We ran transition-state theory on r2SCAN+rVV10 on the reaction O-H* + WF6 → O-WF5* + HF at a full inhibitor layer of (dimethylamino)trimethylsilane (bound by SiMe3(NMe2) + H* → SiC3H9* + C2H7N; 2.8 per nm²), less one molecule per cell, on amorphous SiO2 with 4.1 OH per nm² (1.45 nm² cell, gas at 10 Pa) (remark: not checked against measurements; one patch of a glass that a learned potential made; the slab has a lower form; with estimated vibrations) and found that its log10 of the net rate per site in s⁻¹ at 250 °C, for this reaction in the absence of competing ones is -5.7, its log10 of the net rate per site in s⁻¹ at 400 °C, for this reaction in the absence of competing ones is -4.5 and its log10 of the net rate per site in s⁻¹ at 550 °C, for this reaction in the absence of competing ones is -3.7. We ran transition-state theory on r2SCAN+rVV10 on the reaction O-H* + MoO2Cl2 → O-MoO2Cl* + HCl at a full inhibitor layer of (dimethylamino)trimethylsilane (bound by SiMe3(NMe2) + H* → SiC3H9* + C2H7N; 2.5 per nm²) on amorphous Si2N2O surface terminated with 1.7 NH2, 3.4 OH and 3.4 NH groups per nm² (in-plane cell area 1.18 nm², pressure of the gas 10 Pa) (remark: not checked against measurements; its edge-sharing tetrahedra may be unusually reactive; one patch of a glass that a learned potential made; the slab has a lower form; with estimated vibrations) and found that its log10 of the net rate per site in s⁻¹ at 250 °C, for this reaction in the absence of competing ones is -9.5, its log10 of the net rate per site in s⁻¹ at 400 °C, for this reaction in the absence of competing ones is -7.7 and its log10 of the net rate per site in s⁻¹ at 550 °C, for this reaction in the absence of competing ones is -6.5. We ran transition-state theory on rev-vdW-DF2//r2SCAN+rVV10 on the reaction O-H* + Hf(OtBu)4 → O-Hf(OtBu)3* + tBuOH (Hf(OtBu)4 = tetrakis(tert-butoxo)hafnium) at a full inhibitor layer of trimethoxy(propyl)silane (bound by Si(nPr)(OMe)3 + H* → SiC5H13O2* + CH4O; 2.5 per nm²), less one molecule per cell, on amorphous HfO2 with 6.7 OH/nm² (in-plane cell area 1.19 nm², pressure of the gas 10 Pa) (remark: not checked against measurements; crowded by its periodic images; from a constrained structure, not a true saddle; one patch of a glass that a learned potential made; the top may be a constrained point on the way into the layer; with estimated vibrations) and found that its log10 of the net rate per site in s⁻¹ at 150 °C, for this reaction in the absence of competing ones is -11.9, its log10 of the net rate per site in s⁻¹ at 250 °C, for this reaction in the absence of competing ones is -11.2 and its log10 of the net rate per site in s⁻¹ at 350 °C, for this reaction in the absence of competing ones is -10.7. When the reaction Mo(MeCp)(CO)2(NO) → O* + C8H7MoNO2* (Mo(MeCp)(CO)2(NO) = dicarbonyl(methylcyclopentadienyl)(nitrosyl)molybdenum) at a full inhibitor layer of acetic acid (bound by AcOH → C2H3O2* + ½ H2; 5.6 per nm²) on clean (100)-oriented TiN surface (in-plane cell area 1.78 nm², pressure of the gas 10 Pa) is calculated with transition-state theory on r2SCAN+rVV10 (remark: not checked against measurements; from a constrained structure, not a true saddle; the final products' energy is unknown; the top may be a constrained point on the way into the layer; with estimated vibrations), the log10 of the net rate per site in s⁻¹ at 150 °C, for this reaction in the absence of competing ones is -40.2, the log10 of the net rate per site in s⁻¹ at 250 °C, for this reaction in the absence of competing ones is -33.2 and the log10 of the net rate per site in s⁻¹ at 350 °C, for this reaction in the absence of competing ones is -28.4. When the reaction Ru(cymene)(chd) → Ru(cymene)* + chd (Ru(cymene)(chd) = (1,3-cyclohexadiene)(p-cymene)ruthenium) on amorphous TiO2 with 4.1 OH/nm² (in-plane cell area 1.46 nm², pressure of the gas 10 Pa) is calculated with transition-state theory on r2SCAN+rVV10 (remark: this method missed its lab check on sticking probabilities; a higher saddle may lie on the way; a lower path may exist; a spin crossing wasn't calculated; one patch of a glass that a learned potential made; the saddle covers only part of the step; with estimated vibrations), the log10 of the net rate per site in s⁻¹ at 150 °C, for this reaction in the absence of competing ones is -9.5, the log10 of the net rate per site in s⁻¹ at 250 °C, for this reaction in the absence of competing ones is -7.6, the log10 of the net rate per site in s⁻¹ at 350 °C, for this reaction in the absence of competing ones is -6.5 and the log10 of the net rate per site in s⁻¹ at 450 °C, for this reaction in the absence of competing ones is -5.8. When the reaction Ru(EtCp)2 → Ru(EtCp)* + EtCp* (Ru(EtCp)2 = bis(ethylcyclopentadienyl)ruthenium) at a full inhibitor layer of acetic acid (bound by AcOH → C2H3O2* + ½ H2; 6.7 per nm²), less one molecule per cell, on bare Cu(111) (1.48 nm² cell, gas at 10 Pa) is calculated with transition-state theory on r2SCAN+rVV10 (remark: not checked against measurements; a product has no bond to the surface, and might desorb; an unconfirmed saddle; the inhibitors move aside, over an unknown barrier; the product can fall back, so it assumes a further step that takes 1 s; with estimated vibrations), the log10 of the net rate per site in s⁻¹ at 150 °C, for this reaction in the absence of competing ones is -32.8, the log10 of the net rate per site in s⁻¹ at 250 °C, for this reaction in the absence of competing ones is -29.0 and the log10 of the net rate per site in s⁻¹ at 350 °C, for this reaction in the absence of competing ones is -26.4. We ran transition-state theory on ωB97M-V//r2SCAN+rVV10 on the reaction Mo(CO)6 → Mo(CO)5* + CO on H-passivated 4H-SiC(0001) with one H atom per top-layer Si (in-plane cell area 0.98 nm², pressure of the gas 10 Pa) (remark: r2SCAN+rVV10 missed its lab check on sticking probabilities; on the hexagonally stacked one of this polytype's two terraces; the saddle may be that of another motion) and found that its log10 of the net rate per site in s⁻¹ at 150 °C, for this reaction in the absence of competing ones is -11.9, its log10 of the net rate per site in s⁻¹ at 250 °C, for this reaction in the absence of competing ones is -9.4, its log10 of the net rate per site in s⁻¹ at 350 °C, for this reaction in the absence of competing ones is -7.6 and its log10 of the net rate per site in s⁻¹ at 450 °C, for this reaction in the absence of competing ones is -6.4. When the reaction C2H5S2* → C2H4S + S* + H* at a full inhibitor layer of 1,2-ethanedithiol (bound by ethanedithiol + NH2* → C2H5S2* + NH3; 3.4 per nm²) on amorphous Si3N4 with 4.3 NH2 and 4.3 NH per nm² (1.16 nm² cell) is calculated with transition-state theory on rev-vdW-DF2//r2SCAN+rVV10 (remark: r2SCAN+rVV10 missed its lab check on layers' densities and losses; its edge-sharing tetrahedra may be unusually reactive; one patch of a glass that a learned potential made; other bonds change too; the reference surface relaxed to a lower form; the slab has a lower form), the log10 of the net rate per site in s⁻¹ at 150 °C, for this reaction in the absence of competing ones is -11.2, the log10 of the net rate per site in s⁻¹ at 250 °C, for this reaction in the absence of competing ones is -6.7, the log10 of the net rate per site in s⁻¹ at 350 °C, for this reaction in the absence of competing ones is -3.6 and the log10 of the net rate per site in s⁻¹ at 450 °C, for this reaction in the absence of competing ones is -1.4. We ran transition-state theory on optB88-vdW//r2SCAN+rVV10 on the reaction EtSH → SEt* + H* (by S-H scission; EtSH = ethanethiol) on Ru(0001) (clean surface) (in-plane cell area 1.01 nm², pressure of the gas 10 Pa) (remark: r2SCAN+rVV10 missed its lab check on sticking probabilities; with estimated vibrations) and found that its log10 of the net rate per site in s⁻¹ at 150 °C, for this reaction in the absence of competing ones is 4.5, its log10 of the net rate per site in s⁻¹ at 250 °C, for this reaction in the absence of competing ones is 4.5, its log10 of the net rate per site in s⁻¹ at 350 °C, for this reaction in the absence of competing ones is 4.4 and its log10 of the net rate per site in s⁻¹ at 450 °C, for this reaction in the absence of competing ones is 4.4. We ran transition-state theory on HSE06-D3(BJ)//r2SCAN+rVV10 on the reaction MoCl5 → MoCl5* (between the inhibitors) at a full inhibitor layer of bis(dimethylamino)dimethylsilane (bound by SiMe2(NMe2)2 + H* → SiC4H12N* + C2H7N; 1.8 per nm²) on amorphous Al2O3 with 7.2 OH per nm² (1.11 nm² cell, gas at 10 Pa) (remark: not checked against measurements; from a constrained structure, not a true saddle; its electronic state is in doubt; one patch of a glass that a learned potential made; the product can fall back, so it assumes a further step that takes 1 s; the slab has a lower form; the top may be a constrained point on the way into the layer; with estimated vibrations) and found that its log10 of the net rate per site in s⁻¹ at 250 °C, for this reaction in the absence of competing ones is 2.8, its log10 of the net rate per site in s⁻¹ at 400 °C, for this reaction in the absence of competing ones is -0.2 and its log10 of the net rate per site in s⁻¹ at 550 °C, for this reaction in the absence of competing ones is -3.0. When the reaction Mo(NtBu)2(NMe2)2 → Mo(NtBu)(NMe2)2* + NtBu* (Mo(NtBu)2(NMe2)2 = bis(tert-butylimido)bis(dimethylamido)molybdenum) at a full inhibitor layer of pyridine (bound by pyridine → C5H4N* + ½ H2; 4.6 per nm²) on bare Mo(110) (1.54 nm² cell, gas at 10 Pa) is calculated with transition-state theory on rev-vdW-DF2//r2SCAN+rVV10 (remark: not checked against measurements; from a constrained structure, not a true saddle; the final products' energy is unknown; the inhibitors move aside, over an unknown barrier; with estimated vibrations), the log10 of the net rate per site in s⁻¹ at 150 °C, for this reaction in the absence of competing ones is -106.3, the log10 of the net rate per site in s⁻¹ at 250 °C, for this reaction in the absence of competing ones is -87.2 and the log10 of the net rate per site in s⁻¹ at 350 °C, for this reaction in the absence of competing ones is -74.2. We ran transition-state theory on rev-vdW-DF2//r2SCAN+rVV10 on the reaction [C4H9S]* + MoO2Cl2 → Cl* + [C4H9S]MoO2Cl* at a full inhibitor layer of butanethiol (bound by BuSH → C4H9S* + ½ H2; 6.1 per nm²), less one molecule per cell, on Co(0001) (clean surface) (in-plane cell area 1.47 nm², pressure of the gas 10 Pa) (remark: not checked against measurements; a higher saddle may lie on the way; no saddle was found; the product can fall back, so it assumes a further step that takes 1 s; the products lie above the transition state; with estimated vibrations) and found that its log10 of the net rate per site in s⁻¹ at 250 °C, for this reaction in the absence of competing ones is -3.8, its log10 of the net rate per site in s⁻¹ at 400 °C, for this reaction in the absence of competing ones is -4.1 and its log10 of the net rate per site in s⁻¹ at 550 °C, for this reaction in the absence of competing ones is -5.7. When the reaction Hf(MeCp)2Me(OMe) → Hf(MeCp)2(OMe)* + Me* (Hf(MeCp)2Me(OMe) = methoxo(methyl)bis(methylcyclopentadienyl)hafnium) at a full inhibitor layer of ethanol (bound by EtOH → C2H5O* + ½ H2; 6.7 per nm²), less one molecule per cell, on W(110) (clean surface) (in-plane cell area 1.48 nm², pressure of the gas 10 Pa) is calculated with transition-state theory on rev-vdW-DF2//r2SCAN+rVV10 (remark: not checked against measurements; a product has no bond to the surface, and might desorb; an unconfirmed saddle; the reference layer relaxed to a lower form; with estimated vibrations), the log10 of the net rate per site in s⁻¹ at 150 °C, for this reaction in the absence of competing ones is -23.8, the log10 of the net rate per site in s⁻¹ at 250 °C, for this reaction in the absence of competing ones is -20.4 and the log10 of the net rate per site in s⁻¹ at 350 °C, for this reaction in the absence of competing ones is -19.3. We ran transition-state theory on optB88-vdW//r2SCAN+rVV10 on the reaction Hf(NMe2)4 → C8H23HfN4* + H* (by C-H scission; Hf(NMe2)4 = tetrakis(dimethylamido)hafnium) at a full inhibitor layer of (dimethylamino)trimethylsilane (bound by SiMe3(NMe2) → SiC3H9* + C2H6N*; 1.3 per nm²) on bare C54-TiSi2(001) (1.57 nm² cell, gas at 10 Pa) (remark: not checked against measurements; assumes that the H is carried off; the slab has a lower form; with estimated vibrations) and found that its log10 of the net rate per site in s⁻¹ at 150 °C, for this reaction in the absence of competing ones is -9.6, its log10 of the net rate per site in s⁻¹ at 250 °C, for this reaction in the absence of competing ones is -9.2 and its log10 of the net rate per site in s⁻¹ at 350 °C, for this reaction in the absence of competing ones is -8.8. We ran transition-state theory on ωB97M-V//r2SCAN+rVV10 on the reaction MoOCl4 → MoOCl3* + Cl* on amorphous WO3 with 4.1 OH per nm² (a model of tungsten's native oxide) (1.46 nm² cell, gas at 10 Pa) (remark: r2SCAN+rVV10 missed its lab check on sticking probabilities; one patch of a glass that a learned potential made; the product can fall back, so it assumes a further step that takes 1 s; with estimated vibrations) and found that its log10 of the net rate per site in s⁻¹ at 150 °C, for this reaction in the absence of competing ones is -0.4, its log10 of the net rate per site in s⁻¹ at 250 °C, for this reaction in the absence of competing ones is -3.0, its log10 of the net rate per site in s⁻¹ at 350 °C, for this reaction in the absence of competing ones is -4.8 and its log10 of the net rate per site in s⁻¹ at 450 °C, for this reaction in the absence of competing ones is -6.1. We ran transition-state theory on r2SCAN+rVV10 on the reaction Si-H* + HfCp(OMe)3 → Si-Hf(C5H5)(OMe)2* + MeOH (HfCp(OMe)3 = (cyclopentadienyl)trimethoxohafnium) on Si(100)-(2×1), with one H on each dimer atom (1.18 nm² cell, gas at 10 Pa) (remark: this method missed its lab check on sticking probabilities; with estimated vibrations) and found that its log10 of the net rate per site in s⁻¹ at 150 °C, for this reaction in the absence of competing ones is -12.1, its log10 of the net rate per site in s⁻¹ at 250 °C, for this reaction in the absence of competing ones is -10.6, its log10 of the net rate per site in s⁻¹ at 350 °C, for this reaction in the absence of competing ones is -9.6 and its log10 of the net rate per site in s⁻¹ at 450 °C, for this reaction in the absence of competing ones is -8.8. We ran transition-state theory on r2SCAN+rVV10 on the reaction O-H* + HfCl4 → O-HfCl3* + HCl at a full inhibitor layer of ethanol (bound by EtOH + OH* → C2H5O* + H2O; 4.7 per nm²), less one molecule per cell, on amorphous Ta2O5 with 4.7 OH per nm² (1.27 nm² cell, gas at 10 Pa) (remark: not checked against measurements; one patch of a glass that a learned potential made; the slab has a lower form; with estimated vibrations) and found that its log10 of the net rate per site in s⁻¹ at 150 °C, for this reaction in the absence of competing ones is 4.2, its log10 of the net rate per site in s⁻¹ at 250 °C, for this reaction in the absence of competing ones is 4.1 and its log10 of the net rate per site in s⁻¹ at 350 °C, for this reaction in the absence of competing ones is 4.1. We ran transition-state theory on optB88-vdW//r2SCAN+rVV10 on the reaction MoCl5 → MoCl4* + Cl* at a full inhibitor layer of aniline (bound by aniline → C6H6N* + H*; 2.7 per nm²) on clean (010) surface of orthorhombic NiSi (Pnma, b < a and b < c) (in-plane cell area 1.13 nm², pressure of the gas 10 Pa) (remark: not checked against measurements; an unconfirmed saddle; the product can fall back, so it assumes a further step that takes 1 s; the slab has a lower form; with estimated vibrations) and found that its log10 of the net rate per site in s⁻¹ at 250 °C, for this reaction in the absence of competing ones is -0.6, its log10 of the net rate per site in s⁻¹ at 400 °C, for this reaction in the absence of competing ones is -0.4 and its log10 of the net rate per site in s⁻¹ at 550 °C, for this reaction in the absence of competing ones is -0.8.